crystal	symmetry	functional	remark	alloy formation enthalpy from the P3m1 parent compounds NaLiS2 and NaLiSe2 [meV atom⁻¹]
ordered Na0.5Li0.5Se0.25S0.75	P3m1, trigonal	PBE+D3(BJ)	doubtful: it includes the strain energy of another functional's geometry	-2.608